crystal  system  theory  remark  O 1s BE shift (initial state only) vs. mean O BE of the defect-free film [eV]  initial-state oxygen 1s core-electron binding energy minus that of the same atom without the defect [eV]
low-density amorphous InGaZnO4 (4.75 g/cm³)  O atom (neighbours In at 2.07 Å (which has 5 O), In at 2.18 Å (4 O), In at 2.25 Å (5 O), In at 2.44 Å (6 O); 3.7 Å from the defect) at interstitial H (charge -1; as H on metal; nearest metals In at 1.7 Å, Zn at 3.2 Å, Ga at 3.4 Å, Ga at 3.7 Å and Zn at 3.8 Å)  r2SCAN  not checked against measurements; a learned potential made the glass; usually not the lowest form at this charge; without the cell's charged background, about 0.2 eV higher per unit of positive charge; with the core hole its sign may differ  -0.21  -0.40
amorphous In-Ga-Zn-O (In:Ga:Zn = 3:1:1)  O atom (bonded to 2 In and 1 Ga; 3.26 Å from the defect) at an O vacancy holding one H (charge -1; as H on metal; the missing O was bonded to 2 In and 1 Zn; nearest metals Ga at 1.1 Å, Zn at 1.8 Å, Zn at 2.0 Å, In at 3.3 Å and Zn at 3.4 Å)  r2SCAN  not checked against measurements; a learned potential made the glass; it may ionize in a larger cell; metals trap two of the electrons, and in HSE06 such forms are almost never as stable as charge +1; without the cell's charged background, about 0.2 eV higher per unit of positive charge; with the core hole its sign may differ  -0.09  -0.38
amorphous In-Ga-Zn-O (In:Ga:Zn = 1:3:2)  O atom (of a hydroxyl; neighbours Zn at 1.94 Å (which has 4 O), Zn at 1.98 Å (4 O), Zn at 2.16 Å (4 O); H at 0.998 Å; 1.0 Å from the defect) at interstitial H (charge +1; as a hydroxyl; nearest metals Zn at 2.2 Å, Zn at 2.4 Å, Ga at 2.4 Å, Zn at 2.5 Å and Zn at 2.5 Å)  r2SCAN  not checked against measurements; a learned potential made the glass; without the cell's charged background, about 0.2 eV higher per unit of positive charge; with the core hole its sign may differ  0.69  1.12
amorphous In-Ga-Zn-O (In:Ga:Zn = 10:1:1)  O atom (bonded to 3 In; to 3 In and 1 Zn without the defect; 2.75 Å from the defect) at an O vacancy (charge 0; the missing O was bonded to 3 In; nearest metals In at 1.8 Å, In at 2.3 Å, In at 2.3 Å, In at 3.1 Å and In at 3.6 Å)  r2SCAN  not checked against measurements; a learned potential made the glass; it may ionize in a larger cell; with the core hole its sign may differ  0.03  -0.23